[DFT (r2SCAN)] Nb3N4 (Pm-3m): theoretical density = 7.04 g/cm³, energy relative to competing phases = 139 meV per atom, cohesive energy = 6.56 eV/atom, Fermi-level density of states = 0.24 per eV per atom
[r2SCAN+D4] AgAuSe (Cmme): theoretical density = 9.49 g/cm³, energy relative to competing phases = 76 meV per atom, Fermi-level density of states = 0.05 per eV per atom
[r2SCAN+U] columbite-type CdV2O6: theoretical density = 5.17 g/cm³, energy relative to competing phases = 21 meV per atom; vs expt.: CdV2O6 (C2/m): density = 4280 kg/m³
[DFT (r2SCAN)] Nd2BeO4 (P2_1/c): theoretical density = 7.05 g/cm³, energy relative to competing phases = 11 meV per atom
[DFT (r2SCAN)] Mo3N4 (P6_3/m): theoretical density = 6.81 g/cm³, energy relative to competing phases = 148 meV per atom, cohesive energy = 5.56 eV/atom, Fermi-level density of states = 0.32 per eV per atom
[r2SCAN+rVV10] Tl4Ge8S3 (R-3m): theoretical density = 6.41 g/cm³, energy relative to competing phases = 36 meV per atom, cohesive energy = 3.60 eV/atom
[r2SCAN+rVV10] AgRh2Ir3Sb4Te2Se6 (P-3): theoretical density = 9.34 g/cm³, energy relative to competing phases = 43 meV per atom, cohesive energy = 4.34 eV/atom, Fermi-level density of states = 0.03 per eV per atom
[r2SCAN+rVV10] Cs3RbPb2Ge2 (C2): theoretical density = 5.05 g/cm³, energy relative to competing phases = 28 meV per atom, cohesive energy = 2.52 eV/atom
[r2SCAN+U] DyCu4In3O8 (R-3m): theoretical density = 6.53 g/cm³, energy relative to competing phases = 34 meV per atom
[DFT (r2SCAN)] PtCu6 (R-3m): theoretical density = 11.29 g/cm³, energy relative to competing phases = 52 meV per atom, cohesive energy = 4.20 eV/atom, Fermi-level density of states = 0.29 per eV per atom
[DFT (r2SCAN)] LiO (C2/m): theoretical density = 2.02 g/cm³, energy relative to competing phases = 394 meV per atom, cohesive energy = 3.34 eV/atom; vs expt.: LiO (P63/mmc): density = 2.3 g/cm³
[DFT (r2SCAN)] Cu2ZnS3 (Cc): theoretical density = 4.44 g/cm³, cohesive energy = 3.49 eV/atom, Fermi-level density of states = 0.654 per eV per atom
[DFT (r2SCAN)] Ag2AlBSe4 (I-4): theoretical density = 5.42 g/cm³, energy relative to competing phases = 38 meV per atom, cohesive energy = 3.63 eV/atom
[DFT (r2SCAN)] BeAlAsTe (R3m): theoretical density = 4.33 g/cm³, energy relative to competing phases = 18 meV per atom, cohesive energy = 3.66 eV/atom
[r2SCAN+U] Sr7Mn4O15 (I4/mmm): theoretical density = 5.49 g/cm³, energy relative to competing phases = 29 meV per atom
[DFT (r2SCAN)] β′-MoO3 (P2_1/c): theoretical density = 4.46 g/cm³, energy relative to competing phases = -33 meV per atom, cohesive energy = 5.61 eV/atom; vs expt.: MoO3 (orthorhombic, Pnma): density = 4.692 g/cm³; MoO3 (rhombic, Pnma): cohesive energy = 5.5367 eV per atom (0 K)
[DFT (r2SCAN)] GeSi7C8 (C2): theoretical density = 3.60 g/cm³, energy relative to competing phases = 48 meV per atom, cohesive energy = 6.31 eV/atom
[DFT (r2SCAN)] alpha-Zn3P2: theoretical density = 4.69 g/cm³, energy relative to competing phases = -73 meV per atom, cohesive energy = 2.51 eV/atom; vs expt.: density = 4.55 g/cm³ (tetragonal, 286 K)
[r2SCAN+rVV10] NaAgIn2Se4 (P2/c): theoretical density = 6.15 g/cm³, energy relative to competing phases = 12 meV per atom, cohesive energy = 3.29 eV/atom
[r2SCAN+U] Cu3O4 (P4/mnc): theoretical density = 5.33 g/cm³, energy relative to competing phases = 113 meV per atom
[DFT (r2SCAN)] OsSi2 (Cmce): theoretical density = 9.66 g/cm³, energy relative to competing phases = -105 meV per atom, cohesive energy = 6.30 eV/atom; vs expt.: density = 9.66 g/cm³ (orthorhombic, X-ray density, X-ray diffraction)
[DFT (r2SCAN)] TiMoN2 (P63/mmc): theoretical density = 7.27 g/cm³, cohesive energy = 6.09 eV/atom, Fermi-level density of states = 0.434 per eV per atom
[DFT (r2SCAN)] LiPdAs (P63/mmc): theoretical density = 6.88 g/cm³, energy relative to competing phases = 57 meV per atom, cohesive energy = 3.41 eV/atom, Fermi-level density of states = 0.37 per eV per atom
[DFT (r2SCAN)] Li3In3Ge2 (P6_3/mcm): theoretical density = 5.40 g/cm³, energy relative to competing phases = 227 meV per atom, cohesive energy = 2.57 eV/atom, Fermi-level density of states = 0.33 per eV per atom